| formula | symmetry | case | method | remark | result |
|---|---|---|---|---|---|
| GeS2 in non-crystalline form | - | reaction S-S + HBr → S-Br + H-S of one molecule with one S-S bond, at one 2.06 Å bond picked for a low product, with the attacked S bonded to 1 S and 1 Ge, and the leaving S to 1 S and 1 Ge at an angle of 114° to the bond, in the product | r2SCAN+rVV10 | a learned potential made the glass | attacked-S Bader charge -0.25 e; partial charge (Bader) on the leaving S -0.37 e; net Bader charge on the reacting molecule's Br -0.08 e; transferred-H Bader charge 0.04 e |
| MgF2(110) slab | - | ligand transfer F* + SiHCl(CH3)2 → H* + SiFCl(CH3)2, which hands H to a top Mg atom (originally bonded to 5 F), in-plane supercell area: 1.58 nm2 | transition-state theory on HSE06-D3(BJ)//r2SCAN+rVV10 | r2SCAN+rVV10 missed its lab check on barriers; a lower path may exist; the barrier may be largely the molecule's release from another site; the products lie above the transition state | log10 of the rate per empty site in s⁻¹ for gas-phase reactant at 1 Torr crossing the barrier at 250 °C -5.5; log10 of the rate per empty site in s⁻¹ for gas-phase reactant at 1 Torr crossing the barrier at 350 °C -4.5; base-10 logarithm of the forward rate constant in s⁻¹ at 150 °C, with the adsorbed state as the initial state -6.9; base-10 logarithm of the forward rate constant in s⁻¹ at 250 °C, with the adsorbed state as the initial state -3.3; base-10 logarithm of the forward rate constant in s⁻¹ at 350 °C, with the adsorbed state as the initial state -0.8 |
| bare monoclinic ZrO2(-111) | - | Cl atom (bonded to Si, and to Zr of the surface; Cl-Si 2.15 Å, Cl-surface Zr 2.81 Å) of intact adsorbed SiHCl3, coverage 0.75 per nm² | HSE06 ΔSCF on r2SCAN+rVV10 geometries | its lab check passed, but had no case like this; at best metastable, as a reacted form is lower | BE(Cl 2p3/2) relative to E_vac of the surface prior to adsorption (single-line experimental calibration) 205.00 eV |
| 6-coordinate surface site on α-AlF3(01-12) | - | reaction Al(NMe3)* + 3 F* → Al vacancy + AlF3(NMe3)(g) at a top Al atom (originally bonded to 6 F), in-plane supercell area: 1.92 nm2 | RPBE//r2SCAN+rVV10 | not checked against measurements; a state may be metastable | energy required for desorption of the etch product 2.17 eV |
| Hf2Si2O5N2 in non-crystalline form | - | one Ar atom, most stable site in a single supercell, center 3.1 Å from the nearest unperturbed host atom, shortest guest–host distance d(Ar–O) = 3.12 Å, static | r2SCAN+rVV10 | a learned potential made the glass | harmonic vibrational frequency of the guest's highest mode with the glass atoms frozen 110 cm^-1; 2nd highest harmonic normal-mode frequency of the gas species with the glass network fixed 70 cm^-1; 3rd highest harmonic frequency of the guest (host atoms fixed) 50 cm^-1 |
| 3C-SiC | F-43m | Ba on C's site, charge +4 | HSE06 (partly with r2SCAN force constants) + T-matrix | not checked against measurements; the defect's scattering is probably a little low; a charged defect's resonance can depend on the cell's size; from a small supercell, whose images affect the defect strongly | ν_res, lowest resonant scattering frequency of phonons, sharp or broad, from phase shifts 2.2 THz |
| cluster of 4 Re atoms on the bare TaC(100) surface | - | most stable structure located, not reacted with the substrate | RPBE | the same calculation in r2SCAN+rVV10 missed its lab check | island binding energy per atom with respect to well-separated adatoms (> 0 if bound) 1.80 eV; detachment energy of one atom to an isolated adatom 3.20 eV; energy per atom relative to the bulk metal 1.62 eV; E_bind per atom, free-atom reference (positive = stable) 5.43 eV; E_frag (2 + 2 atoms, fragments adsorbed) 3.23 eV |
| perovskite (CaTiO3)_8 containing 1 Ti-site Zn and 2 Ca-site La | - | zero-stress geometry in P1, lowest-energy atomic arrangement found, axes chosen so that apc ≤ bpc ≤ cpc | PBEsol on r2SCAN+rVV10 geometries | this method missed its lab check | ion-clamped dielectric constant in the a direction 5.97; ion-clamped dielectric constant along b 5.89; ε∞ along c 5.88 |
| reaction Ir(MeCp)(chd)* → Ir(chd)* + (MeCp)* on Ir(211) precovered with 7.7 O per nm² | - | 1.82 nm² cell, chd: 1,3-cyclohexadiene | harmonic transition-state theory on r2SCAN+rVV10//rev-vdW-DF2 | the same calculation in rev-vdW-DF2 missed its lab check on clean surfaces' barriers; may be too fast, as any rise to the separated fragments isn't counted | log10(reaction probability per collision from the gas) at 300 °C, site blocking by the layer ignored 0.0 |
| amorphous In-Ga-Zn oxide (In:Ga:Zn = 3:1:2) | - | O atom (bonded to 3 In and 1 Zn; 3.41 Å from the defect) at an O vacancy (charge +2; the missing O was bonded to 1 In, 1 Ga and 1 Zn; nearest metals Zn at 1.8 Å, Ga at 2.0 Å, In at 2.6 Å, In at 3.3 Å and In at 3.4 Å) | HSE06 on r2SCAN geometries | such values missed their lab check; a learned potential made the glass; the structure isn't a minimum in HSE06 | C_Q(¹⁷O) 4.24 MHz |
| gas-phase reaction RuH2F3 + H2 → RuH3F2 + HF | - | - | ωB97M-V//ωB97X-D3(BJ) | this method missed its lab check on transition metals' reaction enthalpies; a species has a lower, rearranged form; a species is a high-lying doublet, not what would really form | heat of reaction ΔH at 298 K -149.8 kJ mol⁻¹; reaction Gibbs energy ΔrG at 100 °C and 1 bar -160.2 kJ mol⁻¹; reaction Gibbs energy ΔrG at 200 °C and 1 bar -163.1 kJ mol⁻¹; reaction Gibbs energy ΔrG at 300 °C and 1 bar -165.9 kJ mol⁻¹; reaction Gibbs energy ΔrG at 400 °C and 1 bar -168.7 kJ mol⁻¹ |
| CdTe | F-43m | Na on Cd's site at the Cd core of the 30° Shockley partial, Burgers vector 1/6⟨112⟩, line along ⟨110⟩, glide plane (111), core structure: glide set, unreconstructed, one defect per 18.5 Å of line | r2SCAN | - | nearest-neighbor distance of Na at the dislocation core, charge state -1 2.99 angstrom; net atomic charge of Na at the dislocation core from Löwdin population analysis, charge state -1 0.60 e; core-centre distance of the minimum-energy site, charge -1 0.4 angstrom; ΔV/V (Voronoi) of its most favorable site in the clean core (q = -1) 15.4 % |
| gaseous Ta(NEt)F3 | - | name: (ethylimido)trifluorotantalum | G0W0@ωB97X-D3(BJ)//ωB97X-D3(BJ) | not checked against measurements | binding energy of occupied level 1, counted from the highest, with levels of like energy grouped 10.2 eV; binding energy of occupied level 2, counted from the highest, with levels of like energy grouped 13.4 eV; binding energy of occupied level 3, counted from the highest, with levels of like energy grouped 13.5 eV; binding energy of occupied level 4, counted from the highest, with levels of like energy grouped 14.0 eV; binding energy of occupied level 5, counted from the highest, with levels of like energy grouped 15.1 eV; binding energy of occupied level 6, counted from the highest, with levels of like energy grouped 15.2 eV |
| single Ni adatom on the Zr(0001) surface | - | - | transition-state theory on RPBE with PBEsol's prefactor | the same calculation in r2SCAN+rVV10 missed its lab check on barriers; the adatom is metastable, as it's lower once it enters or rearranges the surface; the program warned about an electronic state; the slab's magnetism may be an artefact | hopping rate per path in the easiest direction at 25 °C 1.9e+09 s⁻¹; hopping rate per path in the easiest direction at 100 °C 8.6e+09 s⁻¹; hopping rate per path in the easiest direction at 250 °C 4.9e+10 s⁻¹; hopping rate per path in the easiest direction at 400 °C 1.3e+11 s⁻¹ |
| Ta2C | P-3m1 | Au migration by the vacancy mechanism, on Ta's site, paired with a vacancy of Ta | RPBE on r2SCAN geometries | not checked against measurements; activation energies built on it missed their lab check | activation energy for migration within the (001) plane 3.14 eV; upper bound on the 3D migration barrier 4.68 eV; E_saddle,max (solute hops) − E_min (solute–vacancy pair) 2.01 eV |
| atomic N on the Si-terminated hexagonal MoSi2(10-11) surface | - | 4 N adatoms per cell (5.6 nm⁻²), the most weakly bound one in its preferred site while the rest remain adsorbed | rev-vdW-DF2 | the layer reconstructs the surface, and other reconstructions may be lower; metastable, as a structure with another adatom moved lies lower | vertical position of N above the clean surface's outermost atoms -0.03 angstrom; minimum N–Si interatomic distance 1.85 angstrom; minimum N–Mo interatomic distance 2.29 angstrom; distance between N and its nearest N neighbour in the adsorbed layer 2.72 angstrom; q_Bader(N) -2.01 e |
| amorphous oxide of Ga and Zn in the atomic ratio 2:1 | - | Ga atom (bonded to 4 O; 2.94 Å from the defect) at interstitial H (charge -1; as a hydroxyl; nearest metals Ga at 2.4 Å, Zn at 2.5 Å, Zn at 2.6 Å, Zn at 2.6 Å and Ga at 2.7 Å) | LAK on r2SCAN geometries | such values missed their lab check; a learned potential made the glass; metals trap two of the electrons; includes a lasting rearrangement of the glass | gallium-71 quadrupolar coupling C_Q 15.3 MHz |
| reaction Al(iPr-amd)Cl* → Al(iPr-amd)* + Cl* on Al/Cu-terminated θ-CuAl2(101) | - | iPr-amd: N,N'-diisopropylacetamidinate | rev-vdW-DF2 | this method missed its lab check | transition-state energy relative to the adsorbed reactant 0.30 eV |
| an In dangling bond (backed by two As and one O) with added OH near the interface of Al2O3 on In-terminated InAs(001) | - | 0.5 Å into the InAs from interface 2, the lower cation-terminated (001) face of InAs against Al2O3 | r2SCAN | one site in one model; a nearby site is lower; a lower state of another sort isn't counted; the site was built around H, so may be tight; a lower structure may be missing; the passivant also bonds to other atoms; not checked against measurements | binding energy (positive if bound) relative to a free OH radical, Fermi level at the VBM of InAs 3.25 eV; binding energy relative to an isolated OH radical (positive if bound), EF at the middle of the InAs gap 3.25 eV; OH dissociation energy to the free OH radical, Fermi level at the conduction-band edge of InAs 3.25 eV |
| ZrSi2 | Cmcm | interstitial fluorine (F_{i}) diffusion, highest saddle point for diffusion in the (010) plane, F coordinated by 2 Si and 1 Zr | r2SCAN | - | lower vibrational energy ħω of F perpendicular to the migration path (host atoms fixed) 26 meV; vibrational quantum of F for the higher of two modes orthogonal to the reaction coordinate (rigid host) 52 meV |
| structurally amorphous Co50Ta50 | - | melt-quench structure, spins initialised parallel | PBEsol | a learned potential made the glass | density d 14.4 g cm⁻³ |
| As at the Cu(111)/TiN(111) coincidence interface with N-terminated TiN | - | most stable site, solute coverage 1 atom per 0.66 nm², 4:3 coincidence cell, 30° rotation, TiN strained -2.4% and -2.4% | r2SCAN | an idealized interface, with no sites tried inside the TiN | d_min(As-Cu) at the As solute 2.44 angstrom; QTAIM charge of the As solute -0.36 e; atomic volume of the As solute (Voronoi) 11.8 Å^3 |
| commensurately strained Al0.25Ga0.75N on (0001) GaN | - | N atom (bonded to 1 Al at 1.89 Å and 3 Ga at 1.95 to 1.96 Å; 3.2 Å from the defect's centre; 1.0 Å into the Al0.25Ga0.75N from the interface at the Ga face (0001) of GaN) at an N vacancy (charge 0; spin moment 1 μB; 1.6 Å into the GaN from the interface at the Ga face (0001) of GaN) in a stack | PBEsol ΔSCF on HSE06 geometries | atoms' shifts narrowly missed their lab check; one small model of the interface; the alloy is an ordered stand-in; includes this model's interface dipole | initial-state N 1s CLS vs. the mean line of the defect-free GaN interior -0.13 eV; ΔEB(N 1s), final-state component, referred to the average line inside the GaN in the defect-free structure -0.07 eV |
| bare W(110) | - | C atom (in C2H5N; bonded to 2 H and N, and to 2 W of the surface) of the adsorbed product of the step NMe2* → MeN=CH2* + H* (earlier: NMe2 is adsorbed alone), coverage 0.88 per nm² | r2SCAN ΔSCF on r2SCAN+rVV10 geometries | not checked against measurements; the product may have lower forms | core-level C 1s binding-energy shift (relative to C bonded to 3 H and N in gaseous HNMe2, after adding the adsorbate-free surface's work function) -1.38 eV; initial-state part of the C 1s shift (relative to C bonded to 3 H and N in gaseous HNMe2, after adding the adsorbate-free surface's work function) 2.45 eV; final-state (screening) part of the C 1s shift (relative to C bonded to 3 H and N in gaseous HNMe2, after adding the adsorbate-free surface's work function) -3.83 eV |
| amorphous Ga2O3 | - | O atom (bonded to 3 Ga; 3.33 Å from the defect) at interstitial H (charge -1; as a hydroxyl; nearest metals Ga at 2.4 Å, Ga at 2.5 Å, Ga at 2.6 Å, Ga at 2.6 Å and Ga at 2.9 Å) | HSE06 on r2SCAN geometries | such values missed their lab check; a learned potential made the glass; metals trap two of the electrons; includes a lasting rearrangement of the glass | C_Q(¹⁷O) 6.97 MHz |
| HfF4(100) slab | - | ligand transfer F* + WCl6 → Cl* + WFCl5, which hands Cl to a top Hf atom (originally bonded to 6 F), in-plane supercell area: 1.52 nm2 | r2SCAN+rVV10 | this method missed its lab check on barriers | ΔE‡ relative to the adsorbed state 0.81 eV; transition-state energy relative to the separated reactants -0.10 eV; reverse barrier height referenced to the adsorbed products 0.79 eV |
| complex formation equilibrium C9H7NO + [TiO(H2O)5]²⁺ ⇌ [TiO(C9H7NO)(H2O)4]²⁺ + H2O in aqueous medium | - | ligand, in any protonation state: 8-hydroxyquinolinate | PBE0-D3(BJ)/SMD//B3LYP-D4 with 12 explicit outer waters | not checked against measurements, and ωB97M-V/SMD's mean absolute error on binding constants is 2.5 log units | log K at 25 °C 7.5 |
| α-cristobalite SiO2(101) surface with a single-silanol density of 4.9 nm⁻² | - | reaction O-Ta(NMe2)4* + NH3 → O-Ta(NH2)(NMe2)3* + HNMe2 (co-reactant's ligand exchange; following O-H* + Ta(NMe2)5 → O-Ta(NMe2)4* + HNMe2; the grafted Ta is bonded to one O of the surface), 1.63 nm² simulation cell | RPBE//r2SCAN+rVV10 | r2SCAN+rVV10 missed its lab check on barriers; a barrierless path may exist; a lower path may exist; the saddle may be that of another motion | transition-state energy relative to the adsorbed state 0.49 eV; transition-state energy relative to the separated reactants 0.55 eV; ΔE‡_rev (referenced to an intermediate) 0.62 eV; overall barrier height, largest energy difference between any state and a later, higher one, counting desorption 0.55 eV |
| (001) SrTiO3/SrHfO3 perovskite SL | - | 3+1 cation planes per period, relaxed, P1c1, pseudocubic a ≤ b, single-domain at 0 K, no strain relaxation under field | r2SCAN+rVV10 with PBEsol's Born charges and ε∞ | this method missed its lab check; functionals disagree on how polar it is; the cell is polar, so this may be a frozen ferroelectric's response; its symmetry isn't settled; omits the quantum motion that keeps real SrTiO3 non-polar | cross-plane relative permittivity εr between applied fields of ±1 MV/cm 75.8; ΔP(1 MV/cm) normal to the layers, stiffer sense 6.58 μC/cm2; energy density stored by a 1 MV/cm field perpendicular to the layers, in the stiffer (less polarizable) sense 3.27 J/cm³; ΔP(1 MV/cm) normal to the layers, softer sense 6.65 μC/cm2; dielectric energy density at 1 MV/cm normal to the layers, softer field direction 3.30 J/cm³ |
| bare In0.5Ga0.5As(110) | - | surface Ga atom (bonded to 3 As, and to O of the adsorbate; 0.4 Å below the adsorbate-free surface's top heavy atom) beside reacted H2O2 (split into OH (on As) and OH (on Ga)), coverage 0.69 per nm² | PBEsol ΔSCF on r2SCAN+rVV10 geometries | its lab check passed, but had no case like this; the alloy is an ordered stand-in; other products may be lower | Ga 2p3/2 core-level shift with respect to the substrate line -0.42 eV |
| zincblende AlP | F-43m | boron at the phosphorus position (B_{P}) | HSE06 | a charge may not be stable | (1+/0) donor level above the valence band 0.11 eV; (1+/0) donor level below the conduction band 2.18 eV |
| InGaZnO4 | P2/m | magnesium at the zinc position paired with the fluorine interstitial (Mg_{Zn}–F_{i}), no cation disorder, net spin moment per supercell 1 μB in charge state 0 and 0 μB in charge state -1 | HSE06 + one-dimensional multiphonon theory | the same atoms are lower as another defect; from an extrapolated curve; near or past the s-wave limit, so it only shows fast capture; such values missed their lab check badly, and real capture can be far faster | direct non-radiative multiphonon capture cross-section for holes at 300 K, defect initially in charge state -1 9e-13 cm²; direct non-radiative multiphonon capture cross-section for holes at 150 K, defect initially in charge state -1 2e-12 cm²; direct non-radiative multiphonon capture cross-section for holes at 450 K, defect initially in charge state -1 5.5e-13 cm²; hole capture coefficient Cp at 300 K by direct multiphonon capture, initial charge state -1 7.3e-06 cm³/s; activation energy of the hole capture cross section near 300 K for charge state -1 -0.03 eV |